Formula & Space group & Case & Method & Remark & Formation enthalpy [eV] \\
\hline
HfO$_{8}$Sn$_{3}$ & Immm & neutral H$_{\mathrm{i}}$ center, relative to the pure elements, supercell of 24 atoms & mBEEF & doubtful: the cell isn't fully relaxed & 1.75 \\
CoFe$_{9}$MnPt & P4mm & neutral V$_{\mathrm{Fe}}$ center (site 3 of 6), relative to the pure elements, supercell of 24 atoms & DFT (r2SCAN) & - & 2.10 \\
Hf2TaIr & P4/mmm & neutral Ir vacancy, 32-atom cell, from the pure elements & mBEEF & doubtful: it includes the strain energy of another functional's geometry & 2.36 \\
Cl$_{6}$In$_{2}$RbSc & R3 & neutral Sc$_{\mathrm{In}}$ center (site 2 of 2), relative to the pure elements, supercell of 40 atoms & hybrid DFT (HSE06) & doubtful: it includes the strain energy of another functional's geometry & -0.90 \\
CoS$_{2}$Ti$_{6}$ & P31m & neutral V$_{\mathrm{S}}$ center, relative to the pure elements, supercell of 27 atoms & r2SCAN+rVV10 & - & 5.42 \\
BCl$_{2}$CsO$_{3}$Zn$_{2}$ & R32 & neutral V$_{\mathrm{Cs}}$ center, relative to the pure elements, supercell of 36 atoms & PBEsol+D3 & doubtful: it includes the strain energy of another functional's geometry & 6.24 \\
InAl2N3 & R3 & neutral N vacancy (site 4 of 4), 24-atom cell, from the pure elements & DFT (r2SCAN) & - & 6.15 \\
CaZn3F8 & Cm & neutral Zn vacancy (site 1 of 3), 36-atom cell, from the pure elements & DFT (r2SCAN) & - & 8.63 \\
CGe$_{10}$Si$_{5}$ & P1 & neutral V$_{\mathrm{Si}}$ center (site 1 of 5), relative to the pure elements, supercell of 32 atoms & r2SCAN+SOC & doubtful: it includes the strain energy of another functional's geometry & 2.60 \\
CdGeO$_{6}$Te & P312 & neutral Cd$_{\mathrm{i}}$ center, relative to the pure elements, supercell of 27 atoms & DFT-PBEsol & - & 2.41 \\
Al$_{2}$InSb$_{3}$ & Pm & neutral V$_{\mathrm{Al}}$ center (site 3 of 4), relative to the pure elements, supercell of 24 atoms & DFT (LDA) & doubtful: it includes the strain energy of another functional's geometry & 2.44 \\
RuTa$_{2}$ & Cmcm & neutral Ta$_{\mathrm{Ru}}$ center, supercell of 36 atoms, under ruthenium-rich conditions & DFT-PBEsol & - & 0.37 \\
Ge$_{2}$O$_{7}$SnZr & C2 & neutral V$_{\mathrm{O}}$ center (site 3 of 4), relative to the pure elements, supercell of 33 atoms & AM05 & doubtful: it includes the strain energy of another functional's geometry & 3.44 \\
ceria (CeO$_{2}$) & Fm$\bar{3}$m & neutral Zn$_{\mathrm{i}}$ center, supercell of 24 atoms, under oxygen-rich conditions & DFT (r2SCAN) & - & 2.81 \\
HfTi6SiC4 & P-6m2 & neutral Ti vacancy (site 3 of 3), 48-atom cell, from the pure elements & hybrid DFT (HSE06) & doubtful: it includes the strain energy of another functional's geometry & 7.97 \\
AlCu$_{2}$Pt$_{4}$Ru & P4/mmm & neutral V$_{\mathrm{Cu}}$ center (next to 4 Al and 8 Pt), relative to the pure elements, supercell of 32 atoms & SOGGA & doubtful: it includes the strain energy of another functional's geometry & 1.23 \\
Al$_{8}$Hf$_{2}$Ir & P4/mmm & neutral C$_{\mathrm{i}}$ center, relative to the pure elements, supercell of 33 atoms & DFT (r2SCAN) & - & 0.61 \\
Ca$_{2}$IrSi & R3m & neutral V$_{\mathrm{Ir}}$ center, relative to the pure elements, supercell of 28 atoms & SevenNet-0 (machine-learned potential) & - & 2.20 \\
Ag$_{3}$O$_{8}$PdSc$_{3}$ & C2/m & neutral Sc$_{\mathrm{Ag}}$ center (site 2 of 2), relative to the pure elements, supercell of 30 atoms & DFT (r2SCAN) & - & -5.65 \\
Ba$_{3}$Sb$_{3}$Sr$_{2}$ & P6$_{3}$/mcm & neutral Ba$_{\mathrm{Sr}}$ center, relative to the pure elements, supercell of 32 atoms & MACE-MPA-0 (machine-learned potential) & - & 0.01 \\
Ge$_{2}$N$_{4}$Sn & I$\bar{4}$2d & neutral Sn$_{\mathrm{Ge}}$ center, relative to the pure elements, supercell of 28 atoms & vdW-DF-C09 & doubtful: it includes the strain energy of another functional's geometry & 1.04 \\
AgAu$_{4}$Nb & P4/mmm & neutral V$_{\mathrm{Au}}$ center (next to 8 Au and 4 Nb), relative to the pure elements, supercell of 24 atoms & optB88-vdW & doubtful: it includes the strain energy of another functional's geometry & 1.58 \\
Mo$_{2}$NbW$_{5}$ & C2/m & neutral H$_{\mathrm{i}}$ center, relative to the pure elements, supercell of 24 atoms & DFT (r2SCAN) & - & 0.50 \\
Cu$_{2}$Mg$_{4}$Y & R$\bar{3}$m & neutral C$_{\mathrm{i}}$ center, relative to the pure elements, supercell of 28 atoms & hybrid DFT (HSE06) & doubtful: it includes the strain energy of another functional's geometry & 1.23 \\
Au$_{4}$Ca$_{3}$Y & Im$\bar{3}$m & neutral Au$_{\mathrm{Ca}}$ center, relative to the pure elements, supercell of 32 atoms & DFT (r2SCAN) & - & 1.20 \\
AlAuS$_{2}$ & R$\bar{3}$m & neutral V$_{\mathrm{S}}$ center, relative to the pure elements, supercell of 64 atoms & DFT-PBEsol & - & 2.10 \\
BaMgO$_{6}$SrTa & F$\bar{4}$3m & neutral Mg$_{\mathrm{Sr}}$ center, relative to the pure elements, supercell of 40 atoms & r2SCAN+D3(BJ)-ATM & - & 2.83 \\
La2Pt3AgGe4 & P-4m2 & neutral Ge vacancy (site 2 of 3), 30-atom cell, from the pure elements & MACE-MPA-0 (machine-learned potential) & - & 1.49 \\
Ga3SiCN3 & Pm & neutral Si interstitial, 32-atom cell, from the pure elements & hybrid DFT (HSE06) & - & 8.79 \\
inverse spinel Mn$_{2}$NiO$_{4}$ & Imma & neutral V$_{\mathrm{Ni}}$ center, relative to the pure elements, supercell of 28 atoms & MS1 & doubtful: it includes the strain energy of another functional's geometry & 2.25 \\
Lu5Si3 & P63/mcm & neutral Lu vacancy (8-fold site), 32-atom cell, Lu-rich & DFT (r2SCAN) & - & 2.33 \\
Ru$_{2}$SnZr & P4/mmm & neutral O$_{\mathrm{i}}$ center, relative to the pure elements, supercell of 32 atoms & MACE-MPA-0 (machine-learned potential) & - & -0.73 \\